DFT results

A Zn atom (bonded to 4 O; 3.37 Å from the defect) at interstitial H (charge -1; as H on metal; nearest metals Ga at 1.6 Å, Zn at 2.4 Å, Ga at 3.3 Å, Zn at 3.4 Å and Zn at 3.5 Å) in low-density a-InGaZnO4 model with ρ = 4.75 g·cm⁻³ was studied in DFT (r2SCAN) (remark: such values missed their lab check; a learned potential made the glass; usually not the lowest form at this charge), where its ⁶⁷Zn quadrupolar coupling constant C_Q equals -24.5 MHz and its quadrupolar asymmetry equals 0.44.